rev-vdW-DF2 predicts that the band of the Si-H stretch of SiH bonded to three Si (one mode per cell) beside the reacting site before the step H2O(g) → OH* + H* (at two bonded surface atoms (bare Si and bare Si)) on otherwise hydrogen-terminated Si(110) surface (1.3 nm² supercell) has a harmonic wavenumber of 2064 cm-1. r²SCAN+rVV10 gives the band of the rock of CH3 bonded to three Mo (mixed with the symmetric Mo-C stretch of CH3 bonded to three Mo; the lower in wavenumber of 2 such; one mode per cell) at the reacting site after the step NMe2* → NMe* + CH3* (earlier: NMe2 is adsorbed alone) on clean Mo(110) surface (1.1 nm² supercell) (remark: such values missed their lab check in r2SCAN+rVV10; the product may have lower forms) a harmonic wavenumber of 467 cm-1. GGA-PBEsol predicts that the band of the bend of OH bonded to two Zn (mixed with the bend of OH bonded to Ga; the higher in wavenumber of 2 such; one mode per cell) at the reacting site after the step O-H* + O-ZnEt* → (O)2Zn* + C2H6 (earlier: ZnEt2 binds at O-H and loses Et as C2H6) on a-InGaZnO₄ terminated by OH at an areal density of 6.9 nm⁻² (1.2 nm² supercell) (remark: such values missed their lab check in r2SCAN+rVV10; one small patch, and a learned potential made the glass; the product may have lower forms) has a harmonic wavenumber of 947 cm-1. r²SCAN+rVV10 gives the band of the O-H stretch of weakly hydrogen-bonded OH bonded to Si (the lower in wavenumber of 2 such; 2 modes per cell) at the reacting site before the step Mo(CO)6 → Mo(CO)5* + CO on hydroxylated (101) face of α-cristobalite SiO₂ with 4.9 OH nm⁻² present as single silanols (1.6 nm² supercell) (remark: such values missed their lab check in r2SCAN+rVV10) an intensity-weighted mean harmonic frequency of 3697 cm-1 and a harmonic frequency with H replaced by D of 2693 cm-1. GGA-PBEsol gives the band of the up-and-down vibration of H bonded to three Rh (one mode per cell) at the reacting site before the step Br* + H* → HBr (earlier: HBr dissociates at a bond to H) on clean Rh(111) surface (1.0 nm² supercell) (remark: such values missed their lab check in r2SCAN+rVV10) a harmonic wavenumber of 1138 cm-1. rev-vdW-DF2 gives the band of the skeletal bend at N bonded to two C and two W (mixed with the skeletal bend at W bonded to N and 10 W; the 3rd highest in wavenumber of 3 such; one mode per cell) at the reacting site after the step SiMe3(NMe2) → SiMe3* + NMe2* on clean W(110) surface (1.1 nm² supercell) (remark: such values missed their lab check in r2SCAN+rVV10; the product may have lower forms) a harmonic wavenumber of 310 cm-1. rev-vdW-DF2 predicts that the band of the rock of CH3 bonded to Si (mixed with the antisymmetric Si-C stretch of CH3 bonded to Si; the lower in wavenumber of 2 such; 2 modes per cell) at the reacting site after the step O-H* + SiMe3(NMe2) → O-SiMe3* + HNMe2 on AlN(10-10) with OH and H coadsorbed one per site on all first-layer Al and N atoms respectively (0.9 nm² supercell) (remark: the product may have lower forms) has an intensity-weighted mean harmonic frequency of 734 cm-1. RPBE at r²SCAN's lattice predicts that N on O's site in cubic Y2O3 (space group Ia-3) (charge +4, C1 symmetry, local vibrational mode: the highest of 3) (remark: its lab check passed, but had no case like this) has a harmonic wavenumber of 1042 cm-1. r²SCAN+rVV10 gives the band of the C-H stretch of CH3 bonded to N (the higher in wavenumber of 2 such; one mode per cell) at the reacting site after the step SiMe2(NMe2)2 → SiMe2(NMe2)* + NMe2* on pristine m-HfO₂(-111) surface (1.3 nm² supercell) (remark: such values missed their lab check in r2SCAN+rVV10; the product may have lower forms) a harmonic wavenumber of 3144 cm-1, an anharmonic vibrational frequency in the Morse approximation of 3003 cm-1 and a harmonic frequency with H replaced by D of 2320 cm-1. rev-vdW-DF2 predicts that the band of the antisymmetric C-H stretch of CH2 bonded to C and Si (mixed with the antisymmetric C-H stretch of CH3 bonded to C; one mode per cell) at the reacting site after the step O-H* + Si(nPr)Cl3 → O-Si(nPr)Cl2* + HCl on hydroxylated α-Al2O3(0001), with 15.3 bridging OH per nm² (1.4 nm² cell) (remark: such values missed their lab check in r2SCAN+rVV10; the product may have lower forms) has a harmonic wavenumber of 2993 cm-1. rev-vdW-DF2 predicts that the band of the Mo-O stretch of O bonded to Mo and two Zr (one mode per cell) at the reacting site after the step MoO2Cl2 → MoO2Cl* + Cl* on bare monoclinic ZrO2(-111) (1.3 nm² cell) (remark: such values missed their lab check in r2SCAN+rVV10; the product may have lower forms) has a harmonic wavenumber of 704 cm-1. GGA-PBEsol predicts that the band of the bend of CH bonded to two C and two Ta (mixed with the bend of CH bonded to two C and Ta; C-C stretch of CH bonded to two C and Ta; the 4th highest in wavenumber of 9 such; 2 modes per cell) at the reacting site after the step RuCp2 → Ru(C5H5)* + C5H5* on clean Ta(110) surface (1.2 nm² supercell) (remark: such values missed their lab check in r2SCAN+rVV10; the product may have lower forms) has an intensity-weighted mean harmonic frequency of 997 cm-1. rev-vdW-DF2 gives the band of the Ge-H stretch of GeH bonded to three Ge (one mode per cell) beside the reacting site before the step SiH3CH3(g) → SiH2CH3* + H* (at two bonded surface atoms (bare Ge and bare Ge)) on otherwise hydrogen-terminated Ge(110) surface (1.4 nm² supercell) a harmonic wavenumber of 1924 cm-1. HSE06 at r²SCAN's lattice predicts that the (N_O–Ta_Hf) defect complex in HZO (space group Pc, No. 7) (polar orthorhombic phase, Hf and Zr in alternate (001) planes, charge +2, at a 3-fold site of O, C1 symmetry, local vibrational mode: the only one) (remark: its lab check passed, but had no case like this; may lie within the host's longitudinal optical band) has a harmonic wavenumber of 869 cm-1. GGA-PBEsol predicts that the band of the rock of SiH2 bonded to C and Si (mixed with the motion of the slab's own bonds; one mode per cell) at the reacting site after the step SiH3CH3(g) → SiH2CH3* + H* (at the two atoms of one dimer (bare Si and bare Si)) on clean Si₀.₂₅Ge₀.₇₅(001)(2×1) (2.5 nm² supercell) (remark: the product may have lower forms) has a harmonic wavenumber of 427 cm-1. HSE06 at r²SCAN's lattice predicts that the (B_Ga–Va_Ga) defect complex in wurtzite gallium nitride (space group P6₃mc, No. 186) (charge -2, C1 symmetry, local vibrational mode: the highest of 5 found about its light atoms) (remark: the defect has a further local mode, which wasn't calculated) has a harmonic wavenumber of 825 cm-1. rev-vdW-DF2 gives the band of the rock of CH3 bonded to N (the higher in wavenumber of 2 such; 3 modes per cell) at the reacting site after the step N-H* + Hf(NMe2)4 → N-Hf(NMe2)3* + HNMe2 on β-Si3N4(0001) with 6.0 NH2 and 6.0 NH per nm² (1.5 nm² cell) (remark: such values missed their lab check in r2SCAN+rVV10; the product may have lower forms) an intensity-weighted mean harmonic frequency of 1221 cm-1. rev-vdW-DF2 gives the band of the antisymmetric deformation of CH3 bonded to C (4 modes per cell) at the reacting site before the step ZnEt* → Zn* + Et* (earlier: ZnEt2 dissociates at its bond to Et) on clean Ir(111) surface (1.0 nm² supercell) (remark: such values missed their lab check in r2SCAN+rVV10) an intensity-weighted mean harmonic frequency of 1415 cm-1. GGA-PBEsol gives the band of the Al-Si stretch of Si bonded to Al and three C (mixed with the motion of the slab's own bonds; 2 modes per cell) at the reacting site before the step SiMe3* → SiMe2* + Me* (earlier: SiMe3(NMe2) dissociates at its bond to NMe2) on clean Al(111) surface (1.1 nm² supercell) (remark: such values missed their lab check in r2SCAN+rVV10) an intensity-weighted mean harmonic frequency of 349 cm-1. rev-vdW-DF2 predicts that the band of the in-plane vibration of H bonded to three Ru (the lower in wavenumber of 2 such; 3 modes per cell) at the reacting site before the step SiH2* → SiH* + H* (earlier: SiH4 dissociates at its bond to H, then the fragment gives H to the face) on bare Ru(0001) (1.0 nm² cell) (remark: such values missed their lab check in r2SCAN+rVV10; one H had left the Si atom beforehand, which the equation doesn't show) has an intensity-weighted mean harmonic frequency of 663 cm-1. r²SCAN gives interstitial H in ZnTe (space group F-43m) (charge -1, C2v symmetry, local vibrational mode: the 3rd highest of 4, a bend or wag of H across its bonds to Zn and Zn) a harmonic wavenumber of 679 cm-1, a harmonic frequency calculated in the 64-atom host supercell with one k-point of 690 cm-1 and a harmonic vibrational frequency of the deuterated defect (H → D) of 482 cm-1.